compound, symmetry, method, DOS at E_F [per eV per atom]
orthorhombic Y2Pd2Al, No. 71, r²SCAN, 0.57
monoclinic Nb2Mn3Pt4, No. 12, r²SCAN, 0.55